We ran harmonic transition-state theory on optB88-vdW//rev-vdW-DF2 on the reaction MoCp2Cl2* + O* → Mo(cyclo[CCHCHCHCH])CpCl2* + OH* on Mo(110) (remark: the same calculation in rev-vdW-DF2 missed its lab check on barriers; an adsorbate's ring lies on the surface, and has nearly left its metal; the path may rise further; the barrier may be far too high, as the path may not begin at the reactant's lowest pose; only an estimate, as no saddle converged; further bonds break past the saddle) and found that its log10 of the reverse rate constant in s⁻¹ at 300 °C, per site at unit coverages is -16.6.
When the dissociation of adsorbed CH₃CH₂OH into adsorbed CH₃CH₂O and H on Rh(111) at an EtCp precoverage of 1.9 nm⁻² (surface cell area 1.57 nm²) is calculated with harmonic transition-state theory on RPBE//rev-vdW-DF2, the log10 of the reverse rate constant in s⁻¹ at 300 °C, per site at unit coverages is 4.9.